Calculated properties

compound, symmetry, case, functional, remark, result
alpha-quartz GeO2, P3121, "Hf on Ge's site next to Si on Ge's site, charge 0", r²SCAN, -, net Bader charge of one oxygen atom located 4.6 Å from the centre of the defect -1.26 e
Ge at the Σ11 (332)[1-10] symmetric tilt grain boundary in bcc Mo, -, "solute on the Mo site 3.8 Å away from the interface plane, boundary area of 0.93 nm² per solute atom", r²SCAN, this method missed its lab check, energy change on moving the solute from a substitutional site in bulk Mo to the segregation site 0.02 eV
2H-stacked MoS₂ (P63/mmc) in which rhenium substitutes for 2% of the molybdenum atoms (impurity density 3.7×10²⁰ cm⁻³), -, "layered bulk crystal, periodic neutral dopants, pristine r2SCAN+rVV10 cell, no SOC", r2SCAN on r2SCAN+rVV10 geometries, the same calculation in HSE06 missed its lab check; the sampled k-points may miss some valleys, "optical mass of the pristine host at the same free-electron density with compensating jellium 0.689 mₑ; unscreened ħω_p (undoped host, same electron count, jellium background) 0.859 eV"
reaction Rh(hfac)(CO)2* → Rh(CO)2* + hfac* on Rh(111) precovered with 15.9 Zn per nm², -, "1.57 nm² cell, hfac: hexafluoroacetylacetonate", optB88-vdW//rev-vdW-DF2, the same calculation in rev-vdW-DF2 missed its lab check on clean surfaces' barriers, "forward barrier Ea,fwd, referenced to the adsorbed reactant 0.45 eV; transition-state energy relative to the gas-phase reactant -0.74 eV; change in transition-state energy from the clean surface, with both energies relative to the gas 1.77 eV"
vapor-phase protonolysis MeCpRh(chd) + CH₃OH → Rh(CH₃O)(chd) + MeCpH, -, "MeCpH: 1-methylcyclopentadiene, chd: 1,3-cyclohexadiene", transition-state theory with Eckart tunneling on r2SCAN-D4//ωB97X-D3(BJ), the same calculation in ωB97M-V missed its lab check on rates, base-10 logarithm of the limiting high-pressure rate constant k∞ in cm³ molecule⁻¹ s⁻¹ at 100 °C -30.1; base-10 logarithm of the limiting high-pressure rate constant k∞ in cm³ molecule⁻¹ s⁻¹ at 200 °C -25.8; base-10 logarithm of the limiting high-pressure rate constant k∞ in cm³ molecule⁻¹ s⁻¹ at 300 °C -23.6; base-10 logarithm of the limiting high-pressure rate constant k∞ in cm³ molecule⁻¹ s⁻¹ at 400 °C -22.1
INT2 structure on the aqueous-phase pathway for Sc–N scission of ScF₂(H₂O)-NHSc(OH)₂(H₂O) (a molecular model of ScN) by the HF₂⁻ anion, -, "3 further explicit waters, etchant at 1 mol/L, a path on which the metal first binds the new group; at this point: with the bond whole and a new group other than water on the metal", ωB97M-V/SMD//B3LYP-D4, -, Wiberg index of the scissile Sc–N bond to the leaving group 0.46; partial charge on the central Sc from IAO population analysis 1.40 e; IAO partial charge of the leaving nitrogen atom -0.99 e
GeSe glass, -, "reaction Ge-Se + HCl → Ge-Cl + H-Se of one molecule with one Ge-Se bond, for cleavage of one 2.55 Å bond selected for a low transition-state energy, where the attacked Ge has 2 Se neighbors and the departing Se has 2 Ge neighbors, with an Ge–Se–Ge angle of 107°", r2SCAN+rVV10, "barely checked against measurements; a learned potential made the glass; probably about 0.2 eV too low, to judge by coupled cluster on molecules; the attacked bond doesn't fully break", reaction barrier measured from the free molecule and the empty glass 0.32 eV; Ea (from the molecule's lowest state next to the bond) 0.27 eV
reaction AlH(CH₃)₂* → AlH(CH₃)* + CH₃* on Al-terminated RuAl(100) precovered with 11.2 CO per nm², -, 1.07 nm² of surface per periodic cell, rev-vdW-DF2, "the layer rearranges into a higher form than its reference, and a lower one may exist; the barrier may be too low, as DFT didn't follow the whole path", "Al-C bond length in the transition state (breaking bond) 3.16 Å; magnitude of the imaginary vibrational wavenumber at the saddle point, slab kept rigid 57 cm⁻¹; q_ads(TS), net Bader charge 0.90 e; zero-point vibrational energy correction to the forward reaction barrier 0.01 eV"
"GaAlAs₂:Si (P-4m2, 12.5% of Ga sites, [Si] = 1.4×10²¹ cm⁻³)", -, "ordered alloy, periodically repeated neutral dopants, lattice constants fixed at the undoped r2SCAN values, no SOC", LAK on r2SCAN geometries, not checked against measurements, "rms electron–impurity matrix element times supercell volume at momentum transfer 1.11 Å⁻¹, 0.00 eV from the band edge 75 eV Å³"
gaseous MoO2Cl2, -, name: dichlorodioxomolybdenum, binary-encounter-Bethe (BEB) theory on G0W0 levels//ωB97X-D3(BJ), not checked against measurements, ⟨σ_ion v⟩ for Maxwellian electrons at kT_e = 2 eV 1.4e-16 m³/s; ⟨σ_ion v⟩ for Maxwellian electrons at kT_e = 3 eV 1.6e-15 m³/s; ⟨σ_ion v⟩ for Maxwellian electrons at kT_e = 5 eV 1.3e-14 m³/s; ⟨σ_ion v⟩ for Maxwellian electrons at kT_e = 10 eV 8.1e-14 m³/s
the gas-phase ligand exchange MoO2(CH3)Cl + Al(CH3)3 → MoO2(CH3)2 + Al(CH3)2Cl, -, -, ωB97X-D3(BJ), -, "activation entropy ΔS‡ at 298 K and 1 bar relative to the separated reactants, singlet path -185.9 J/(mol K); zero-point contribution to the transition-state enthalpy relative to the separated reactants, singlet path 7.6 kJ mol⁻¹"
a-InGaZnO (In:Ga:Zn = 2:1:2), -, "O atom (neighbours In at 2.02 Å (which has 5 O), In at 2.16 Å (5 O), In at 2.24 Å (4 O); 3.88 Å from the defect) at an O vacancy holding one H (charge -1; as H on metal; the missing O was bonded to 3 In and 1 Ga; nearest metals Ga at 1.8 Å, In at 2.2 Å, In at 2.4 Å, In at 2.5 Å and Ga at 3.4 Å)", HSE06 ΔSCF on r2SCAN geometries, "not checked against measurements; a learned potential made the glass; it may ionize in a larger cell; metals trap two of the electrons, and in HSE06 such forms are almost never as stable as charge +1; without the cell's charged background, about 0.2 eV higher per unit of positive charge", O 1s core-level shift (CLS) from the mean O binding energy in the pristine film -0.86 eV
anatase (TiO₂), -, "Vac_Ti defect, net magnetization 0 μB (q = -2), 1 μB (q = -3), metastable geometry for q = -2", HSE06, one charge is never the lowest (negative U); a lower electronic state was found; one vibration describes it poorly; from an extrapolated curve; such values missed their lab check, "S (q = -3, from the q = -2 geometry) 100"
Aurivillius-phase SrBi₂Ta₂O₉, "Cmc2₁, No. 36", Mn_Bi defect, HSE06, less sure for a partly filled d or f shell; the host's gap is unsure; this method missed its lab check, acceptor ionization energy (0/1-) 2.45 eV; (0/1-) CTL below the CBM 1.31 eV
gaseous Ti(CH2tBu)Cl2, -, name: dichloro(neopentyl)titanium, ωB97M-V//ωB97X-D3(BJ), not checked against measurements, adiabatic electron affinity (AEA) for forming the rearranged anion 1.67 eV
the reaction Ru(C6H6)(chd)* + O* → Ru(cyclo[CCHCHCHCHCH])(chd)* + OH* on Ru(0001) precovered with 7.5 O per nm², -, "1.59 nm² cell, chd: 1,3-cyclohexadiene", harmonic transition-state theory on rev-vdW-DF2, "this method missed its lab check on clean surfaces' barriers; a lower path, on which other bonds change too, may exist; may be too fast, as any rise to the separated fragments isn't counted", "log10 of the forward rate constant in s⁻¹ at 200 °C, per site at unit coverages -2.5; log10 of the forward rate constant in s⁻¹ at 300 °C, per site at unit coverages 0.2; log10 of the forward rate constant in s⁻¹ at 400 °C, per site at unit coverages 2.1"
zinc-blende InAs, F-43m, "Sn on As's site, charge +1, 2 unpaired electrons, no free-carrier scattering, 1e20 defects/cm³", r2SCAN + T-matrix and Boltzmann transport, "this method missed its lab check on dopants that give free carriers; the defect's scattering is probably a little low; leaves out scattering by the defect's spin or reorientation; rough, as its electronic state depends on the k-points; the host's gap nearly or wholly closes in this functional; sensitive to a small gap between the defect's levels", average rate of phonon scattering by defects at 0.5 THz from bond-stiffness changes alone 0.26 ns⁻¹; average rate of phonon scattering by defects at 1 THz from bond-stiffness changes alone 16 ns⁻¹; average rate of phonon scattering by defects at 1.5 THz from bond-stiffness changes alone 73 ns⁻¹; average rate of phonon scattering by defects at 2 THz from bond-stiffness changes alone 62 ns⁻¹
alpha-cristobalite SiO₂ (101) surface carrying 4.9 × 10¹⁴ single silanols/cm², -, "band of the O-H stretch of OH bonded to Hf and Si (one mode per cell) at the reacting site after the step O-Hf(OMe)3* + H2O → O-Hf(OH)(OMe)2* + MeOH (earlier: Hf(OMe)4 monomer binds at O-H and loses OMe as MeOH), cell covering 1.6 square nanometres", PBEsol, such values missed their lab check in r2SCAN+rVV10; the product may have lower forms, ω_harm 3534 cm⁻¹
amorphous In-Ga oxide (In:Ga = 1:2), -, "O atom (bonded to 2 In and 2 Ga; to 1 In and 2 Ga without the defect; 3.64 Å from the defect) at an O vacancy holding one H (charge -1; as H on metal; the missing O was bonded to 2 In and 1 Ga; nearest metals In at 1.6 Å, Ga at 1.8 Å, In at 2.5 Å, Ga at 3.1 Å and Ga at 3.3 Å)", LAK on r2SCAN geometries, "such values missed their lab check; a learned potential made the glass; metals trap two of the electrons, and in HSE06 such forms are almost never as stable as charge +1", ¹⁷O quadrupole coupling C_Q (eQV_zz/h) -3.18 MHz
wet-etch step in which aqueous OH⁻ breaks the Ge-O bond of the SiGe oxide model Ge(OH)F₂-OSiH₃, -, "3 additional explicit water molecules, 1 M etchant, associative mechanism", LC-ωPBE-D3(BJ)/SMD//B3LYP-D4, this method missed its lab check; the change with temperature is unreliable, log10 of the pseudo-first-order Eyring rate constant per bond in s⁻¹ at 80 °C and 1 mol/L etchant 4.4
4H-SiC, P63mc, "C on Si's site next to S on C's site, 4H polytype, charge +1, spin 1/2, on the hexagonal site of C and the quasi-cubic site of Si, about Cs symmetry, nucleus: C with 1 C at 1.56 Å and 3 Si at 1.89 to 1.96 Å, 1.56 Å from the atom with the most spin, mean of 2 alike", DD-PBE0 on HSE06 geometries, -, "¹³C Fermi contact term a -14.0 MHz; dipolar part of the ¹³C hyperfine interaction, (A∥ − A_iso)/2 1.63 MHz; net unpaired spin inside the atomic Voronoi polyhedron 0.016 electrons"
NiSi, Pnma, "Os migration by the vacancy mechanism, on Ni's site, paired with a vacancy of Ni, axes b < a < c", r²SCAN, -, Bader charge of Os in the lowest-energy configuration -1.65 e; magnetic moment of Os in the lowest-energy state 0 μ_B; relaxation volume in the lowest-energy state 1.8 Å^3; minimum Os-Si distance in the ground state 2.33 Å; minimum Os-Ni distance in the ground state 2.67 Å
a-InGaZnO (In:Ga:Zn = 10:1:1), -, "6 Zn atoms, pristine structure from quench run 7", r²SCAN, not checked against measurements; a learned potential made the glass, "std dev of initial-state ΔBE(Zn 1s) over atomic sites 0.31 eV; lowest initial-state Zn 1s BE shift relative to the site average -0.43 eV; initial-state EB,max − ⟨EB⟩ for the Zn 1s level of these atoms 0.42 eV"
CH₃ coadsorbed with acac on Ir(111) (acac preadsorbed at 3.1 nm⁻²), -, "1.61 nm² cell, acac: acetylacetonate", rev-vdW-DF2, "the layer rearranges into a higher form than its reference, and a lower one may exist; the layer has a lower arrangement that the search missed; the search may have missed a lower arrangement of the layer", adsorbate net charge from Bader charge analysis -0.17 e; adsorbate-induced work function change -0.02 eV; upper end of the adsorbate's harmonic vibrational spectrum 3031 cm⁻¹
Si vacancy defect near the (001) Si/HfO₂ interface, -, "0.3 Å into the Si from interface 2, the lower (001) face of Si against HfO2, at a site bonded to 2 O + 2 Si", r²SCAN, one site in one model; shallow levels aren't counted; includes a wider rearrangement of the stack, stable charge state throughout the Si band gap 0.00 e
rutile SnO₂, -, "Zn_Sn–Ga_Sn, charge -2, spin 1/2, about Cs symmetry, nucleus: Sn with 6 O at 2.05 to 2.09 Å, 3.63 Å from the atom with the most spin", PBEsol on HSE06 geometries, -, net unpaired spin inside the atomic Voronoi polyhedron -0.001 electrons
"AlN(10-10), with one NH2 on each top Al and one H on each top N", -, "band of the antisymmetric N-H stretch of NH2 bonded to Al and Hf (one mode per cell) at the reacting site before the step N-H* + N-Hf(NH2)3* → (N)2Hf(NH2)2* + NH3 (earlier: HfCl4 binds at N-H and loses Cl as HCl, then NH3 replaces the grafted group's Cl with NH2, releasing HCl (three times)), 0.9 nm² cell", PBEsol, another conformer than in r2SCAN+rVV10, ω_harm 3408 cm⁻¹
"N diffusion in the fcc Au matrix, away from grain boundaries", -, -, RPBE, the same calculation in r2SCAN missed its lab check, N interstitial migration energy barrier 0.66 eV
cubic GaSb, -, Bi_Ga defect, DD-RSH-CAM, an unsure finite-size correction, zero-phonon transition energy for electron capture by the q = +1 defect 0.60 eV; lattice relaxation energy for electron capture by the +1 charge state 0.15 eV; average phonon energy for electron capture in charge state +1 16 meV; classical CC-diagram barrier to nonradiative electron trapping by a defect of charge +1 0.34 eV; luminescence peak if a centre of charge +1 captures an electron radiatively 0.45 eV; FWHM at 300 K of the luminescence from electron capture by a centre of charge +1 0.21 eV
Hf at the coincidence interface of Mo(001) with TiN(001), -, "one solute atom per 0.79 nm², matched at 8:9 surface cells, rotated by 45°, TiN strained by -0.7% and -0.7%", RPBE, "the same calculation in r2SCAN missed its lab check; an idealized interface, with no sites tried inside the TiN", "free-surface minus interface segregation energy per solute atom (Rice-Wang, negative = embrittling), with the solute on the Mo fracture surface 0.34 eV"
"Pca2₁ HfO₂ with 6.25% Sc on cation sites, compensated by vacancies on 1.56% of O sites", -, "epitaxial constraint: polar phase (001), biaxial strain 0%, orientation of lowest energy for this phase, 1 SQS, Hf₃₀Sc₂O₆₃", r2SCAN+rVV10, -, "volume per cation 33.14 Å^3; (σxx + σyy)/2 with z along the plane normal, tensile positive 0.1 GPa"
"GeF₃-NHGe(OH)₃ + H₃O⁺ acid hydrolysis reaction (aq, Ge–N cleavage, cluster model of oxidized Ge nitride surface)", -, "3 additional explicit water molecules, 1 M etchant, associative mechanism", LC-ωPBE-D3(BJ)/SMD//B3LYP-D4, "this method missed its lab check; probably too high, as the hydronium must stay beside the bond", "ΔG(separated reactants → adduct Int4) at 25 °C -34.3 kJ mol⁻¹; ΔG(TS5, Ge-N breaking) at 25 °C relative to separated reactants 19.5 kJ mol⁻¹; free energy of the product complex with respect to the isolated reactants at 25 °C -35.4 kJ mol⁻¹"